* the reaction MoH2Cp2* → MoH2(Cp)* + (Cp)* on Si-terminated tetragonal MoSi2(112) precovered with 19.4 Mo per nm², 1.65 nm² cell: r²SCAN+rVV10//rev-vdW-DF2 (remark: the same calculation in rev-vdW-DF2 missed its lab check on clean surfaces' barriers; the surface itself rearranges; the clean surface's value is doubtful; DFT didn't follow the whole path) TS energy shift, covered minus clean surface, gas-referenced -4.17 eV
* elementary step CH₂NH₂* → CH₂NH* + H* on D0₂₃-type ZrAl₃(110) with Al termination: harmonic transition-state theory on optB88-vdW//rev-vdW-DF2 (remark: the same calculation in rev-vdW-DF2 missed its lab check on barriers) log10 k_fwd (s⁻¹) at 200 °C -0.2, log10 k_fwd (s⁻¹) at 300 °C 2.1, log10 k_fwd (s⁻¹) at 400 °C 3.7, log10(k_rev/s⁻¹) at 300 °C, per site at unit coverages 2.8
* fluorinated α-Al2O3(0001), with 15.3 bridging F per nm², then modified (O replaced by 2 F: 4.4 per nm²), recoil ejection of AlF from the surface, kick along the outward normal to the group AlF as a whole with ligands that it shared with its neighbours, which has 5 Al-F and 1 F-Al bonds to the surface and whose Al lies 1.17 Å below the highest atom, 1.37 nm² cell at 0 K, one trajectory after a recoil of 10.09 eV: r²SCAN molecular dynamics increase in potential energy at t = 109.63 fs 6.06 eV, increase in potential energy at t = 137.94 fs 6.41 eV, increase in potential energy at t = 173.94 fs 7.20 eV
* Pca2₁ ZrO₂ with Zn on 6.25% and Mo on 6.25% of the cation sites, stress-free, one quasi-random Zr28Zn2Mo2O64 cell: r²SCAN+rVV10 effective coordination number of O 3.2, average bond distance of O to its bonded neighbors 2.117 Å
* a-InGaO (In:Ga = 1:5), Ga atom (bonded to 5 O; 3.81 Å from the defect) at an O vacancy holding one H (charge -1; as H on metal; the missing O was bonded to 3 Ga; nearest metals Ga at 1.4 Å, Ga at 1.9 Å, Ga at 2.0 Å, Ga at 3.2 Å and Ga at 3.5 Å): r²SCAN (remark: not checked against measurements; a learned potential made the glass; metals trap two of the electrons, and in HSE06 such forms are almost never as stable as charge +1; without the cell's charged background, about 0.2 eV higher per unit of positive charge; with the core hole its sign may differ) initial-state contribution to the Ga 1s binding energy shift from the average over Ga atoms in the defect-free film -0.20 eV, Ga 1s binding energy shift in the initial-state approximation, relative to the same atom without the defect -0.17 eV
* dissociation of adsorbed MoBr into adsorbed Mo and Br on Mo(111): rev-vdW-DF2 (remark: this method puts whole depositions too far uphill) ΔE_rxn (species adsorbed separately) 0.03 eV
* bare Cu2O(111), surface O atom (bonded to Cu, and to C and Al of the adsorbate; 1.1 Å above the adsorbate-free surface's top heavy atom) beside reacted AlMe2(OiPr) (split into C4H10AlO (on Cu and O) and CH3 (on O)), coverage 0.81 per nm²: r²SCAN on r²SCAN+rVV10 geometries (remark: another termination may be more stable; the surface is metastable, as it has a lower form; includes a rearrangement of the slab; other products may be lower) Bader charge on O in the ground state -1.30 e, final-state partial charge on O from Bader analysis, including the charge of the core hole -0.78 e
* interstitial H atom close to the interface between SiO₂ and 4H-SiC(11̄00), 1.8 Å into the amorphous SiO2 from interface 2, bonded to 1 O at charge +1, bonded to 1 C at charge -1, Fermi level at the VBM of 4H-SiC, against H2 molecules: r²SCAN (remark: one site in one model; not checked against measurements) defect formation energy in charge state +1 -0.49 eV